Calculations on Ta2HfB6 in P6/mmm with HSE06 yield a density of states within about 0.2 eV of the Fermi level of 0.224 states/eV per atom.